beryllium cadmium zinc sulfide BeCdZn$_{2}$S$_{4}$ (space group R3m, rhombohedral), +3% biaxial strain in the (0001) plane, other dimensions held / GGA-PBEsol (remark: without LO-TO splitting) / maximum zone-center phonon frequency (no LO-TO splitting) 578 cm⁻¹